Within HSE06 hybrid DFT, Ag3BiS4 (space group C2/m, no. 12) is found to have a calculated band gap of 0.00 eV.
Within r2SCAN meta-GGA, rock-salt TaC (space group Fm-3m) is found to have a heat of formation of -0.74 eV atom⁻¹. As measured, TaC (Fm-3m) has a formation enthalpy of -35 kcal/mol (298 K).
Ra4Sr2Se5S (space group C2/m, no. 12) was studied in r2SCAN meta-GGA, where its transverse wave speed c_T in a polycrystalline solid equals 1.998 km/s and its elastic Debye temperature θ_D equals 199.2 K.
Within r2SCAN meta-GGA, RbKTl2Cu4Te4 (space group C2/m) (remark: without LO-TO splitting) is found to have a maximum zone-center phonon frequency (no LO-TO splitting) of 184 1/cm.
Cu2CdPbS2Se2 (space group Fmm2, no. 42) was studied in HISS+SOC (remark: doubtful), where its calculated band gap equals 0.65 eV.
Cs2La2ZnCdTe6 (space group Amm2, no. 38) was studied in DFT (PBEsol), where its mean atomic volume equals 38.1 Å³ per atom.
TiPt2S3Se3 (space group Cm) was studied in PET-OMAD-S+D3(BJ) (machine-learned potential), where its lowest zone-center optical phonon frequency (negative if imaginary) equals 74.23 1/cm.
Within HSE06 hybrid DFT, Ti2CuPb (space group P4/mmm) is found to have a density of states within about 0.2 eV of the Fermi energy of 0.680 states/eV per atom and an average Fermi velocity of 3.759 10⁵ m/s.